B2GP-PLYP-D3(BJ)//ωB97X-D3(BJ) predicts that the loss of NiPr2 from SnCl3(NiPr2) to give SnCl3 in the gas phase (remark: not checked against measurements) has a 0 K bond dissociation energy of 2.61 eV.
PBE0-D3(BJ)//ωB97X-D3(BJ) gives the reaction PCl4(g) → PCl3(g) + Cl(g) (remark: not checked against measurements) a 0 K bond dissociation energy of 1.13 eV.
B2GP-PLYP-D3(BJ)//ωB97X-D3(BJ) predicts that the gas-phase dissociation SiMe3(NCO) → SiMe3 + NCO (remark: not checked against measurements) has a 0 K bond dissociation energy of 5.46 eV.
ωB97M-V//ωB97X-D3(BJ) predicts that the gas-phase dissociation PtBr(CO) → PtBr + CO (remark: not checked against measurements) has a 0 K bond dissociation energy of 2.37 eV.
CCSD(T)//ωB97X-D3(BJ) gives the gas-phase dissociation GeH(OMe)2 → GeH(OMe) + OCH3 (remark: not checked against measurements) a 0 K bond dissociation energy of 2.18 eV.
r2SCAN-D4//ωB97X-D3(BJ) gives the gas-phase dissociation Sn(NEtMe)4 → Sn(NEtMe)3 + NEtMe (remark: not checked against measurements) a 0 K bond dissociation energy of 1.93 eV.
ωB97M-V//ωB97X-D3(BJ) gives the gas-phase dissociation Hdmae → dmae + H (parent molecule: 2-dimethylaminoethanol, dmae: 2-dimethylaminoethoxyl radical) (remark: not checked against measurements) a 0 K bond dissociation energy of 4.41 eV.
ωB97M-V//ωB97X-D3(BJ) gives the gas-phase dissociation LaCl2(SH) → LaCl(SH) + Cl (remark: not checked against measurements) a 0 K bond dissociation energy of 5.44 eV.
B2GP-PLYP-D3(BJ)//ωB97X-D3(BJ) predicts that the gas-phase dissociation GaEt2Cl → GaEt2 + Cl (remark: not checked against measurements) has a 0 K bond dissociation energy of 4.70 eV.
ωB97M-V//ωB97X-D3(BJ) gives the gas-phase dissociation SnMe2I → SnMe2 + I (remark: not checked against measurements) a 0 K bond dissociation energy of 1.76 eV.
r2SCAN-D4//ωB97X-D3(BJ) predicts that the gas-phase dissociation HfCpF2 → HfCpF + F (remark: not checked against measurements) has a 0 K bond dissociation energy of 6.90 eV.
r2SCAN-D4//ωB97X-D3(BJ) gives the reaction VOF2(g) → VOF(g) + F(g) (remark: not checked against measurements) a 0 K bond dissociation energy of 6.05 eV.
B2GP-PLYP-D3(BJ)//ωB97X-D3(BJ) gives the gas-phase dissociation InMeEt → InMe + C2H5 (remark: not checked against measurements) a 0 K bond dissociation energy of 0.82 eV.
ωB97M-V//ωB97X-D3(BJ) gives the gas-phase dissociation V(NMe2)4 → V(NMe2)3 + NMe2 (remark: not checked against measurements) a 0 K bond dissociation energy of 2.89 eV.
PBE0-D3(BJ)//ωB97X-D3(BJ) predicts that the reaction HfCl2Br(g) → HfClBr(g) + Cl(g) (remark: not checked against measurements) has a 0 K bond dissociation energy of 5.23 eV.
B2GP-PLYP-D3(BJ)//ωB97X-D3(BJ) predicts that the gas-phase dissociation TiCp2Me → TiCpMe + Cp (remark: not checked against measurements) has a 0 K bond dissociation energy of 4.12 eV.
B2GP-PLYP-D3(BJ)//ωB97X-D3(BJ) gives the gas-phase dissociation InH(NEtMe) → In(NEtMe) + H (remark: not checked against measurements) a 0 K bond dissociation energy of 0.91 eV.
PBE0-D3(BJ)//ωB97X-D3(BJ) predicts that the loss of SH from SiH(SH) to give SiH in the gas phase (remark: not checked against measurements) has a 0 K bond dissociation energy of 3.81 eV.
ωB97M-V//ωB97X-D3(BJ) gives the gas-phase dissociation In(C5Me5)Me2 → InMe2 + C5Me5 (remark: not checked against measurements) a 0 K bond dissociation energy of 2.30 eV.
B2GP-PLYP-D3(BJ)//ωB97X-D3(BJ) gives the reaction CoF2(OH)(g) → CoF(OH)(g) + F(g) (remark: not checked against measurements; an electronic state is unsure) a 0 K bond dissociation energy of 3.00 eV.
r2SCAN-D4//ωB97X-D3(BJ) gives the loss of OH from CF3OH to give CF3 in the gas phase (parent molecule: trifluoromethanol) (remark: not checked against measurements) a 0 K bond dissociation energy of 4.61 eV.
ωB97M-V//ωB97X-D3(BJ) predicts that the reaction CoOCl2(g) → CoCl2(g) + O(g) (remark: not checked against measurements; unsure, as CCSD(T) disagrees) has a 0 K bond dissociation energy of 1.29 eV.
ωB97M-V//ωB97X-D3(BJ) predicts that the gas-phase dissociation AlOF2 → AlOF + F (remark: not checked against measurements) has a 0 K bond dissociation energy of 4.97 eV.
ωB97M-V//ωB97X-D3(BJ) predicts that the gas-phase dissociation Hf(SH)2 → Hf(SH) + SH (remark: not checked against measurements) has a 0 K bond dissociation energy of 4.08 eV.